[PBEsol] La3In5 in No. 63: bulk modulus = 56 GPa
[PBEsol] HfPtNiZn in No. 216: bulk modulus = 184 GPa